Calculated properties

Rb9I7 [Fm-3m] / r²SCAN+rVV10 / volumetric mass density 3.26 g/cm3 / energy above the convex hull of competing phases 96 meV atom⁻¹ / cohesive energy of the solid 2.50 eV per atom
Ba5CuNiPd3 [Cmc21] / r2SCAN meta-GGA / volumetric mass density 6.11 g/cm3 / energy above the convex hull of competing phases 61 meV atom⁻¹ / cohesive energy of the solid 3.43 eV per atom / D(E_F) 0.44 per eV per atom
P2PrRu2 [I4/mmm] / DFT-LDA / volumetric mass density 8.45 g/cm3 / D(E_F) 0.44 per eV per atom
LuMoRu2 [Fm-3m] / r²SCAN+rVV10 / volumetric mass density 12.27 g/cm3 / energy above the convex hull of competing phases 193 meV atom⁻¹ / cohesive energy of the solid 6.09 eV per atom / D(E_F) 0.86 per eV per atom
BeN4Si2Sr [P-62c] / r2SCAN meta-GGA / volumetric mass density 3.60 g/cm3 / energy above the convex hull of competing phases -49 meV atom⁻¹ / cohesive energy of the solid 5.70 eV per atom
Cs3TlV2O6F2 [P-3m1] / BEEF-vdW / volumetric mass density 4.21 g/cm3
ZnIr2S4 [Fd-3m] / r2SCAN meta-GGA / volumetric mass density 7.69 g/cm3 / energy above the convex hull of competing phases 3 meV atom⁻¹ / cohesive energy of the solid 4.57 eV per atom
AcF2OTl [P4/nmm] / vdW-DF-cx / volumetric mass density 8.28 g/cm3 / energy above the convex hull of competing phases 52 meV atom⁻¹
Al6C3MgO4 [R3] / r2SCAN meta-GGA / volumetric mass density 3.02 g/cm3 / energy above the convex hull of competing phases 94 meV atom⁻¹ / cohesive energy of the solid 5.75 eV per atom
BCa2F7 [C2/m] / r²SCAN+rVV10 / volumetric mass density 2.71 g/cm3 / cohesive energy of the solid 5.46 eV per atom
Lu3SbSe6 [C2/c] / r²SCAN+rVV10 / volumetric mass density 6.81 g/cm3 / energy above the convex hull of competing phases 20 meV atom⁻¹ / cohesive energy of the solid 4.90 eV per atom
Eu2IIr2 [P-6m2] / r2SCAN meta-GGA / volumetric mass density 9.59 g/cm3 / energy above the convex hull of competing phases -59 meV atom⁻¹ / cohesive energy of the solid 4.97 eV per atom / D(E_F) 0.67 per eV per atom